Within r²SCAN, In2Cr2Ti4N5 in P-3m1, trigonal is found to have a compression modulus of 157 GPa.